Computed values

| crystal | system | theory | Wiberg bond order between the central Zr and the leaving O | central Zr atomic charge (IAO) [e] | net atomic charge of the leaving O from IAO population analysis [e] | Wiberg bond index (WBI) for the new Zr-F bond |
|---|---|---|---|---|---|---|
| first intermediate in the aqueous cleavage of the Zr-O bond of Zr(OH)3-OSi(OH)3 (a cluster model of a silicate of Zr) by HF with H3O⁺ | 3 further explicit waters, etchant at 1 mol/L, its parts already together, a path on which the metal first binds the new group; at this point: with the bond whole and a new group other than water on the metal | ωB97M-V/SMD//B3LYP-D4 | 0.81 | 1.80 | -0.93 | 0.70 |